Simulation summary

Crystal; Case; Theory; Remark; z(O) − z(top atoms of clean surface) [Å]; Shortest O–Si distance [Å]; Distance from O to its nearest O neighbor in the adlayer [Å]; O Bader charge [e]
transition state for O diffusion into Si-terminated TaSi2(10-12); the most weakly bound atom of an adsorbed layer of 9.8 O atoms/nm² (10 per cell), with the others left on the surface, between its most stable site on the surface and that up to 2.15 Å deep; rev-vdW-DF2; a whole plane shifted sideways, so it may depend on the slab's size; -0.19; 1.70; 2.49; -1.54